{"formula": "NaFe₃C₄O₁₂", "sg": "R32, rhombohedral", "xc": "r2SCAN+U", "states at the Fermi level [per eV per atom]": 0.43}
{"formula": "InLa₃O₃", "sg": "C2/m, monoclinic", "xc": "HSE", "calculated band gap [eV]": 0.00}
{"formula": "AgIrSr₄", "sg": "C2/c, monoclinic", "xc": "r²SCAN", "nearest neighbours (Sr–Ir) [Å]": 3.07, "nearest neighbours (Sr–Ag) [Å]": 3.30}
{"formula": "BaHfSe3", "sg": "P63/mmc", "xc": "HSE", "calculated band gap [eV]": 0.19}